First-principles data

Compound, Space group, Case, Method, Remark, Result
amorphous In-Ga mixed oxide with a molar In-to-Ga ratio of 3:1, -, "O atom (bonded to 3 In; 2.80 Å from the defect) at interstitial H (charge -1; as H on metal; nearest metals In at 1.8 Å, In at 2.1 Å, In at 2.8 Å, In at 2.9 Å and In at 3.5 Å)", LAK on r2SCAN geometries, such values missed their lab check; a learned potential made the glass; usually not the lowest form at this charge, electric quadrupole coupling constant C_Q of the O-17 nucleus 4.92 MHz
bare GaN(000-1)-2×2 surface with Ga adatoms, -, "reaction NH2N(CH3)2(g) → NH2* + N(CH3)2* (dissociative adsorption; NH2 goes to the N rest atom and N(CH3)2 to the Ga adatom) at an adatom and the nearest rest atom (bare Ga and bare N), 1.05 nm² cell", transition-state theory on HSE06-D3(BJ)//r2SCAN+rVV10, r2SCAN+rVV10 missed its lab check on barriers, "log10 of the reaction rate per free site in s⁻¹ from the gas at 1 Torr and 700 °C 2.1; log10 of the reaction rate per free site in s⁻¹ from the gas at 1 Torr and 900 °C 2.0; log10 of the reaction rate per free site in s⁻¹ from the gas at 1 Torr and 1100 °C 1.9; log₁₀ of the first-order rate constant for reaction from the adsorbed state, in s⁻¹, at 700 °C 3.7; log₁₀ of the first-order rate constant for reaction from the adsorbed state, in s⁻¹, at 900 °C 5.2; log₁₀ of the first-order rate constant for reaction from the adsorbed state, in s⁻¹, at 1100 °C 6.3"
reaction Ru(tmm)(CO)3* → Ru(tmm)(CO)2* + CO* on Al-terminated RuAl(100) precovered with 1.9 tmm per nm², -, "1.61 nm² cell, tmm: trimethylenemethane", RPBE//rev-vdW-DF2, -, "transition-state level on the energy profile, with the gas-phase reactant as zero 0.88 eV"
antipolar orthorhombic (Pbca) HfO2 with Al on 12.5% of the cation sites and compensating vacancies on 3.12% of the O sites, -, "clamped to the polar phase's (111) plane at 0% biaxial strain, in its own lowest orientation, one quasi-random Hf28Al4O62 cell", HSE06 on r2SCAN+rVV10 geometries, not checked against measurements, calculated electronic band gap (counting any defect levels) 5.61 eV
an extra Co atom in amorphous TiSi2O6, -, "charge +2, Fermi level at mid-gap, mean over cells' lowest sites", PBEsol on r2SCAN geometries, not checked against measurements; a learned potential made the glass; the glass settled further in some cells, formation energy in the Co-rich limit (bulk Co reference) 1.43 eV; incorporation energy relative to an isolated Co atom -4.39 eV
hydroxylated monoclinic HfO2(001) surface (7.6 bridging OH/nm²), -, "C atom (bonded to O and 2 C; one of 2 alike) of intact adsorbed acetylacetone (enol), coverage 0.95 per nm²", r2SCAN on r2SCAN+rVV10 geometries, "at best metastable, as a reacted form is lower", ground-state QTAIM charge of C 0.79 e; range of initial-state C 1s core-level shifts among like atoms (max − min) 0.09 eV
c-CCHCHCHCH on Ti5Si3(0001) with mixed Si/Ti termination, -, -, optB88-vdW//rev-vdW-DF2, the same calculation in rev-vdW-DF2 missed its lab check; the program warned about an electronic state, "E_f (vs. CH4(g), H2(g)) 4.26 eV"
amorphous Ga-Zn mixed oxide with a molar Ga-to-Zn ratio of 5:1, -, "Ga atom (bonded to 5 O at 1.87 to 2.07 Å), defect-free, quenched sample 4", r2SCAN meta-GGA, such values missed their lab check; a learned potential made the glass, ⁷¹Ga quadrupolar coupling constant C_Q -20.5 MHz; electric field gradient asymmetry parameter 0.38
Si dangling bond (three O back bonds) near the SiO2/Si(001) interface (model 2), -, "2.6 Å into the amorphous SiO2 from interface 1, total charge 0, reaction: Si-H + H2S → Si-SH + H2", r2SCAN + transition-state theory with a kT/h prefactor, one path at one site in one model; not checked against measurements, "log10 of the zero-point-energy-corrected forward reaction frequency in Hz (s⁻¹) at 125 °C -17.5; log10 of the zero-point-energy-corrected forward reaction frequency in Hz (s⁻¹) at 400 °C -4.9; log10 of the reverse-reaction rate per second with zero-point vibrational energy correction, 125 °C -16.1; log10 of the reverse-reaction rate per second with zero-point vibrational energy correction, 400 °C -4.0"
F-43m GaP containing 7.7×10²⁰ cm⁻³ of Zn_Ga defects (3.12% of Ga sites), -, "periodic array of neutral dopants, at the undoped r2SCAN lattice, no spin-orbit coupling", LAK on r2SCAN geometries, not checked against measurements, "doping-induced valence band edge shift (aligned at the host cores) 0.098 eV; band-unfolding weight of the VBM state 97 %; fraction of the valence band edge state on zinc 2.5 %; CBM shift upon doping, with host-core alignment 0.064 eV; Bloch character retained by the conduction band edge 99 %; proportion of the CBM wavefunction residing on Zn 0.8 %"
hydroxylated wurtzite ZnO(0001) (5.6 bridging OH/nm²), -, "band of the bend of OH bonded to Mo and Zn (mixed with the Mo-O stretch of OH bonded to Mo and Zn; the lower in wavenumber of 2 such; one mode per cell) at the reacting site after the step O-H* + MoO2Cl2 → O-MoO2Cl* + HCl, 1.1 nm² cell", DFT (PBEsol), "not checked against measurements; the slab has an unscreened polarization field; the product may have lower forms; rough, from few k-points", "infrared intensity per cell, sum of the two in-plane polarizations 66 km/mol"
CH3C(CH)NCCHN/CoSi2(110) with mixed Co/Si termination, -, -, rev-vdW-DF2, this method missed its lab check, "formation energy relative to CH4(g), NH3(g) and H2(g) 5.64 eV"
diffusion of Ru along the fcc Rh Σ5 (210)[001] symmetric tilt GB, -, -, RPBE, the same calculation in r2SCAN missed its lab check, "activation energy Q for diffusion parallel to [001], incl. any defect formation 1.97 eV; activation energy Q for diffusion parallel to [1-20], incl. any defect formation 2.14 eV"
OH-terminated amorphous InGaZnO4 (6.9 OH nm⁻²), -, "band of the bend of OH bonded to two Zn (mixed with the W-F stretch of F bonded to W; the lower in wavenumber of 2 such; one mode per cell) at the reacting site before the step O-H* + O-WF5* → (O)2WF4* + HF (earlier: WF6 binds at O-H and loses F as HF), 1.2 nm² cell", r2SCAN+rVV10, "such values missed their lab check in r2SCAN+rVV10; one small patch, and a learned potential made the glass", ν̃_harm 637 cm⁻¹
monoclinic Ga2O3, -, "K replacing Ga, charge -1, spin 1/2, on the Ga site with 6 O at a mean 2.00 Å, about C1 symmetry, nucleus: Ga with 6 O at 1.95 to 2.08 Å, 2.08 Å from the atom with the most spin", r2SCAN on HSE06 geometries, this charge is never the stable one; the isotropic part lacks core polarization; in a test radical the isotropic part was over 25% off the all-electron value, isotropic hf interaction constant a of ⁶⁹Ga -33.4 MHz; dipolar hyperfine coupling T(⁶⁹Ga) (A∥ = A_iso + 2T) -0.56 MHz
O-deficient site (V_O) with added H close to the a-Al2O3/a-InGa3Zn2O8 interface, -, 2.0 Å into the amorphous Al2O3 from interface 1, HISS, one site in one model; the defect moves or rebonds away from this site; an unsure charge correction; a lower structure may be missing; the passivant doesn't stay bonded at the defect; includes a wider rearrangement of the stack; not checked against measurements, "defect passivation energy, H2 molecule reference, mid-gap Fermi level of amorphous InGa3Zn2O8 (negative = energy released) -2.04 eV"
wurtzite InN, P6_3mc, "Ti replacing In, charge +1, no free-carrier scattering, 1e20 defects/cm³", PBEsol (partly with r2SCAN force constants) + T-matrix and Boltzmann transport, "the same calculation in r2SCAN missed its lab check on dopants that give free carriers; the defect's scattering is probably a little low; from a small supercell, whose images affect the defect strongly; the host's gap nearly or wholly closes in this functional", lattice thermal conductivity perpendicular to the c axis at 300 K 63.5 W m⁻¹ K⁻¹; lattice contribution to the thermal conductivity in the c direction at 300 K 67.5 W m⁻¹ K⁻¹
HfSiO4, I4_1/amd, Er replacing Si, r2SCAN meta-GGA, -, unpaired electron count excluding 4f shells at charge +3 0.0; unpaired electron count excluding 4f shells at charge +2 1; unpaired electron count excluding 4f shells at charge +1 0.0; unpaired electron count excluding 4f shells at charge 0 1; unpaired electron count excluding 4f shells at charge -1 0.0
germanium vacancy close to the interface between SiO2 and Si0.5Ge0.5(001) strained to the Si lattice constant, -, "4.9 Å into the Si0.5Ge0.5 from interface 2, at a site bonded to 2 Ge + 2 Si", TASK, one site in one model; a nearby site is lower; a lower state of another sort isn't counted; the defect moves or rebonds away from this site; not converged with the cell's size; the same calculation in HSE06 missed its lab check, effective correlation energy U_eff at charge state -1 0.40 eV; effective correlation energy U_eff at charge state -2 0.82 eV
heavily Bi-doped Si3Ge (P-4m2) with 1.04% substitution on the Si sublattice (3.8×10²⁰ cm⁻³), -, "ordered alloy, periodic array of neutral dopants, site beside 2 Si and 2 Ge, at the undoped r2SCAN lattice, site symmetry mm2, no spin-orbit coupling", TASK on r2SCAN geometries, "the same calculation in HSE06 missed its lab check; another form is close in energy, and other methods may prefer it; the sampled k-points may miss some valleys", "electron optical effective mass (undoped host, same electron concentration, jellium background) 0.431 m0; unscreened Drude plasma energy with the dopants replaced by jellium at the same free-electron density 1.10 eV"
bare rutile TiO2(110), -, "ordered monolayer of the amine C18H39N (R-NH2 → RNH2*, R = octadecyl)", optB88-vdW on rev-vdW-DF2 geometries, "not checked against measurements; sensitive to the slab's thickness; a small difference, which magnifies errors", "ΔE per added molecule (2.61 → 3.49 molecules/nm², ΔE < 0 favorable) -2.9 eV"
"Al(acac)(CH3)2 → Al(acac)(CH3) + CH3, all adsorbed on Ru(10-11)", -, acac: acetylacetonate, harmonic transition-state theory on rev-vdW-DF2, this method missed its lab check on barriers, "200 °C forward rate constant, log10(k/s⁻¹) 11.8; 300 °C forward rate constant, log10(k/s⁻¹) 12.0; 400 °C forward rate constant, log10(k/s⁻¹) 12.1; log10 of the reverse reaction rate per site in s⁻¹ at unit coverages and 300 °C 6.0; common logarithm of the reaction probability per molecule striking the surface from the gas at 300 °C 0.0"
monoclinic ZrO2, -, "Cl replacing O paired with Nb replacing Zr, charge 0, spin 1, on the O site with 3 Zr at a mean 2.09 Å, about C1 symmetry, nucleus: Nb with 6 O at 2.11 to 2.24 Å and 1 Cl at 2.36 Å, part of the defect and with the most spin", PBEsol on HSE06 geometries, not checked against measurements, eQV_zz/h of the ⁹³Nb nucleus 39.9 MHz
"amorphous silicon nitride with excess silicon and 13 at.% incorporated H (SiN:H, simulated as Si52N56H16)", -, "one N2 molecule, at one cell's bottleneck, in a ring of 6 Si and 3 N atoms, centred 1.44 Å from the nearest atom of the undisturbed glass, closest contact N to N 2.18 Å, at the transition state", r2SCAN+rVV10, "the glass is a bond-switching model; for the intact gas, which may also react with the glass; the gas is partly an ion, which semilocal DFT favours", highest harmonic frequency of the guest (host atoms fixed) 2160 cm⁻¹; 2nd highest harmonic eigenfrequency of the guest with the glass immobilised 420 cm⁻¹; 3rd highest harmonic frequency of the guest (host atoms fixed) 370 cm⁻¹; rigid-host harmonic frequency ω of guest mode 4 (in descending order of frequency) 310 cm⁻¹; rigid-host harmonic frequency ω of guest mode 5 (in descending order of frequency) 260 cm⁻¹